[GGA-PBEsol] AlSb (space group F-43m), Ta on Al's site, neutral, 2 unpaired electrons: diagonal element of the isotropic on-site force-constant matrix of Ta = 12.5 eV/Å²